ωB97M-V//ωB97X-D3(BJ) gives gaseous MnCp(CO)(OH2) (name: aqua(carbonyl)(cyclopentadienyl)manganese) (remark: a ground state's spin is unsure) a ground-state spin multiplicity (2S + 1) of 5.